DFT results

| Compound | Space group | System | Theory | Calculated band gap [eV] |
|---|---|---|---|---|
| InGa4Sb5 | I-4 | (100) surface, 9.8 Å film | HSE | 1.17 |
| ScNbPd6 | P4/mmm | - | SCAN | 0.00 |